* Ca11Sr4BaO16 [I4/mmm]: r²SCAN0 magnetization M 0.00 μB/atom
* InBiTe2 [R-3m]: r²SCAN+rVV10 magnetization M 0.00 μB/atom
* Sn2Ba3 [P43212]: HSE06 magnetization M 0.00 μB/atom
* Cs3Bi2Br9 [P-3m1]: r²SCAN+rVV10 magnetization M 0.00 μB/atom